Crystal  Space group  System  Method  Remark  Result
amorphous In-Ga-Zn oxide (In:Ga:Zn = 2:1:1)  -  O atom (neighbours Ga at 1.83 Å (which has 3 O), Zn at 1.93 Å (4 O), Zn at 1.99 Å (5 O); 2.6 Å from the defect) at an O vacancy holding one H (charge -1; as H on metal; the missing O was bonded to 2 In and 1 Ga; nearest metals In at 1.9 Å, Ga at 2.1 Å, In at 2.3 Å, Zn at 2.7 Å and Zn at 3.2 Å)  r2SCAN ΔSCF  not checked against measurements; a learned potential made the glass; it may ionize in a larger cell; metals trap two of the electrons, and in HSE06 such forms are almost never as stable as charge +1; without the cell's charged background, about 0.2 eV higher per unit of positive charge  core-level O 1s binding-energy shift (relative to its element's mean in the defect-free film) -0.24 eV
amorphous In-Ga-Zn oxide (In:Ga:Zn = 2:1:3)  -  O atom (of a hydroxyl; neighbours Zn at 2.00 Å (which has 4 O), In at 2.14 Å (5 O), In at 2.15 Å (5 O); H at 0.980 Å; 0.98 Å from the defect) at an O vacancy holding two H (charge +2; as one H on metal and a hydroxyl; the missing O was bonded to 1 In and 3 Zn; nearest metals Zn at 1.7 Å, Zn at 2.2 Å, Zn at 2.2 Å, In at 2.5 Å and Zn at 3.0 Å)  HSE06 ΔSCF on r2SCAN geometries  a learned potential made the glass; without the cell's charged background, about 0.2 eV higher per unit of positive charge  core-level O 1s binding-energy shift (relative to its element's mean in the defect-free film) 2.03 eV
non-crystalline In–Ga–Zn oxide with [In]:[Ga]:[Zn] = 5:1:3  -  O atom (neighbours Zn at 1.99 Å (which has 4 O), In at 2.13 Å (5 O), In at 2.15 Å (5 O), In at 2.19 Å (5 O); 2.43 Å from the defect) at an O vacancy holding one H (charge +1; as H on metal; the missing O was bonded to 3 In and 1 Zn; nearest metals In at 2.0 Å, In at 2.4 Å, In at 2.5 Å, Zn at 2.9 Å and In at 3.4 Å)  HSE06 ΔSCF on r2SCAN geometries  not checked against measurements; a learned potential made the glass; the structure isn't a minimum in HSE06; without the cell's charged background, about 0.2 eV higher per unit of positive charge  core-level O 1s binding-energy shift (relative to its element's mean in the defect-free film) 0.20 eV
amorphous In-Ga-Zn oxide (In:Ga:Zn = 3:2:1)  -  O atom (neighbours Ga at 1.92 Å (which has 4 O), In at 2.16 Å (5 O), In at 2.17 Å (6 O), In at 2.31 Å (5 O); 1.73 Å from the defect) at an O vacancy holding one H (charge -1; as H on metal; the missing O was bonded to 2 In and 2 Ga; nearest metals In at 2.0 Å, In at 2.3 Å, Ga at 2.3 Å, Ga at 2.3 Å and In at 2.9 Å)  r2SCAN ΔSCF  not checked against measurements; a learned potential made the glass; it may ionize in a larger cell; metals trap two of the electrons, and in HSE06 such forms are almost never as stable as charge +1; without the cell's charged background, about 0.2 eV higher per unit of positive charge  core-level O 1s binding-energy shift (relative to its element's mean in the defect-free film) -0.19 eV
Al2O3 film on (0001)-oriented 4H-SiC  -  O atom (bonded to 3 Al at 1.77 to 1.83 Å; 4.8 Å into the amorphous Al2O3 from the interface at the C face (000-1) of 4H-SiC) in a stack  PBEsol ΔSCF on HSE06 geometries  atoms' shifts narrowly missed their lab check; one small model of the interface  core-level O 1s binding-energy shift (relative to the mean line inside the amorphous Al2O3) 0.61 eV; initial-state part of the O 1s shift (relative to the mean line inside the amorphous Al2O3) 0.59 eV; final-state (screening) part of the O 1s shift (relative to the mean line inside the amorphous Al2O3) 0.02 eV
amorphous InGaZnO4 generated with a cooling rate of 3 K/ps  -  O atom (neighbours Zn at 2.06 Å (which has 4 O), In at 2.11 Å (6 O), In at 2.23 Å (6 O), In at 2.29 Å (6 O)), melt-quench model no. 8, without defects  r2SCAN ΔSCF  not checked against measurements; a learned potential made the glass  core-level O 1s binding-energy shift (relative to its element's mean in the defect-free film) -0.43 eV
monoclinic hafnia  P21/c  Si(Hf)-O(i) pair, charge -2, on the O site with 3 Hf at 2.04 to 2.14 Å, atom: O with 3 Hf at 2.03 to 2.32 Å and 4 O at 2.42 to 2.63 Å, part of the defect  HSE06 ΔSCF on r2SCAN geometries  such values missed their lab check  core-level O 1s binding-energy shift (relative to the mean over O's sites in the perfect crystal) -1.36 eV
SiO2 on Si0.75Ge0.25(001) pseudomorphic to Si  -  O atom (bonded to 2 Si at 1.61 to 1.62 Å with an angle of 136°; 5.4 Å into the amorphous SiO2 from the interface) in a stack  HSE06 ΔSCF  atoms' shifts narrowly missed their lab check; one small model of the interface; the alloy is an ordered stand-in  core-level O 1s binding-energy shift (relative to the mean line inside the amorphous SiO2) -0.03 eV
Al0.25Ga0.75N(0001) with an overlayer of Al2O3  -  O atom (bonded to 3 Ga at 1.92 to 2.23 Å and 1 Al at 1.94 Å; 0.1 Å from the defect's centre; 1.4 Å into the Al0.25Ga0.75N from the interface at the Ga face (0001) of Al0.25Ga0.75N) at an N vacancy (charge +3; 1.5 Å into the Al0.25Ga0.75N from the interface at the Ga face (0001) of Al0.25Ga0.75N) in a stack  HSE06 ΔSCF  atoms' shifts narrowly missed their lab check; one small model of the interface; the glass has partly ordered; includes a wider rearrangement of the stack; atoms move off their sites; includes this model's interface dipole; not converged with the cell's size  core-level O 1s binding-energy shift (relative to the mean line inside the amorphous Al2O3 without the defect) 2.05 eV
amorphous ternary oxide containing gallium and zinc in a mole ratio of 1 to 2  -  O atom (of those within 4 Å) whose 1s level changes most at an O vacancy holding one H (charge -1; with two electrons trapped on metals)  r2SCAN ΔSCF  not checked against measurements; a learned potential made the glass; without the cell's charged background, about 0.2 eV higher per unit of positive charge; some sites may ionize in a larger cell; some sites include a lasting rearrangement of the glass; most sites are probably less stable than at charge +1  core-level O 1s binding-energy shift (relative to its element's mean in the defect-free film, mean over 5 sites) -0.21 eV; core-level O 1s binding-energy shift (relative to its element's mean in the defect-free film, lowest of 5 sites) -0.80 eV; core-level O 1s binding-energy shift (relative to its element's mean in the defect-free film, highest of 5 sites) 0.20 eV
Al2O3 on InGa3Zn2O8 (both amorphous)  -  O atom (bonded to 1 H at 0.96 Å, 1 Ga at 1.95 Å and 1 Zn at 2.06 Å; bonded to the added H; 1.6 Å into the amorphous InGa3Zn2O8 from the interface) at an O vacancy with added 2 H (charge +2; 0.9 Å into the amorphous InGa3Zn2O8 from the interface) in a stack  HSE06 ΔSCF  atoms' shifts narrowly missed their lab check; one small model of the interface; includes a wider rearrangement of the stack  core-level O 1s binding-energy shift (relative to the same atom without the defect) 1.99 eV
HfO2 on Si(110) with an interfacial SiO2 layer  -  O atom (bonded to 2 Si at 1.62 to 1.65 Å with an angle of 139°; 3.3 Å from the defect's centre; 0.6 Å into the amorphous SiO2 from the Si/SiO2 interface at the channel's lower face) at a Si dangling bond (backed by three Si, a centre of the Pb family) (charge 0; spin moment 1 μB; 0.9 Å into the Si from the Si/SiO2 interface at the channel's lower face) in a stack  PBEsol ΔSCF on HSE06 geometries  atoms' shifts narrowly missed their lab check; one small model of the interface; the mean of any spin-split line  core-level O 1s binding-energy shift (relative to the same atom without the defect) 0.01 eV